DFT results

palladium(II) selenide (PdSe) [P63mc]; RPA@r2SCAN; relative energy vs. the R-3m polymorph: 180.2 meV atom⁻¹
Fe3RuNi8 [C2/m]; PBEsol; DOS near EF (about ±0.4 eV): 1.056 states/eV per atom; spin polarization around the Fermi energy: -28.58 %; largest on-site spin moment: 2.771 μ_B
ZrAgF6 [Fm-3m]; SevenNet-l3i5 (machine-learned potential); polycrystalline longitudinal sound velocity: 4.923 km s⁻¹; shear sound speed (polycrystalline): 0.951 km s⁻¹; elastic Debye temperature θD: 120.5 K
Ba2AgSbO6 [I4/m], +2.4% [001] uniaxial strain; HSE06; lattice parameter a: 5.552 Å; unit cell dimension c: 9.528 Å; mass per unit volume: 6.788 g/cm^3; ⟨dNN⟩: 2.143 Å; min. Ag–1NN distance: 1.999 Å; maximum first-shell Ag–neighbour separation r_max: 1.999 Å
Y2PdMn3Ga4 [P-4m2]; r2SCAN; lattice parameter a: 4.194 Å; unit cell dimension c: 10.59 Å; mass per unit volume: 6.492 g/cm^3; ⟨dNN⟩: 2.632 Å
Cd4Pd6SnPb [C2/m]; PET-OMat-S (machine-learned potential); B0: 100 GPa
SrCu [R-3m], +1.5% (0001) biaxial strain; PBEsol; V/N: 30 Å³/atom
Cs3NaTe4 [Immm], -1.6% uniaxial strain along [001]; PET-OMAD-S (machine-learned potential); E(ε) − E(0): 0.866 meV atom⁻¹; uniaxial stress σ (positive in tension): -0.364 GPa
CuAuLi8 [I41/a], -0.5% (001) biaxial strain; CHGNet 0.3.0 (machine-learned potential); V/N: 16 Å³/atom
Cd6Rh2Pt [P-3m1]; mBEEF; DOS near EF (about ±0.2 eV): 0.359 states/eV per atom
MnRu2Al3 [P4/mmm]; r2SCAN (remark: doubtful); lowest optical-branch frequency at the BZ center (negative for an imaginary mode): 119.6 cm⁻¹
molybdenum diselenide (MoSe2) [Pa-3]; PBEsol; net magnetization: 0.6 μ_B/atom
BaCa2Pb [Cmcm]; AM05; computed E_gap: 0.0 eV
Hf3PtSe8 [P1], Cm-type ordering; rev-vdW-DF2 (remark: doubtful: a label or description may not fit the structure that was computed); energy per atom referenced to the C2/m atomic arrangement: 0.005 meV atom⁻¹
NiSn4 [P3121]; PBEsol+DMFT; long-time d-shell moment in the paramagnet (maximum over sites): 0.048 μ_B; highest instantaneous on-site magnetic moment of the d electrons: 0.970 μ_B; ratio of the quasiparticle effective mass to the band mass: 1.091
K3Mg2F7 [I4/mmm], -3% (001) biaxial strain; HSE06+BSE; binding energy E_bind of the lowest momentum-direct exciton: 2.018 eV; lowest bright exciton energy: 7.483 eV; refractive index n at 589 nm with electron-hole interaction: 1.474
PbBi2HfO6 [R3]; HSE06; formation enthalpy: -1.8 eV atom⁻¹
ordered TiMoSe1.5Te2.5 [Cm], at 8 gigapascals; r2SCAN+rVV10; V/N: 21 Å³/atom
LaCdPTe [R-3m]; PBEsol; V/N: 29 Å³/atom
InAl2P2As [P3m1], on the lattice of GaAl2P2As; r2SCAN; computed minimum vertical band gap: 1.395 eV
Sr3Bi2Se6 [R-3m], -2.4% uniaxial strain along [1-100]; r2SCAN+D3(BJ); harmonic average of the effective mass of holes over crystal directions: 0.688 mₑ; E(ε) − E(0): 3.390 meV atom⁻¹; uniaxial stress σ (positive in tension): -1.467 GPa
HgZn5S5Se [P3m1]; revTPSS; absorption edge at α = 10 μm⁻¹: 3.089 eV; power reflection coefficient at 589 nm: 22.36 %; n(589 nm): 2.781; Im(ñ) at 589 nm: 0.175; n(193 nm): 2.389; Im(ñ) at 193 nm: 1.800
Ta2CrOs [P4/mmm]; HSE06; DOS near EF (about ±0.2 eV): 0.187 states/eV per atom; average electron speed at the Fermi level: 5.155 10⁵ m/s; G_VRH: 137.7 GPa; Young's modulus E in the Hill approximation: 355.2 GPa; elastic tensor component C11: 537.9 GPa; elastic tensor component C12: 149.3 GPa
In2AlBSb4 [Amm2]; PBEsol; V/N: 29 Å³/atom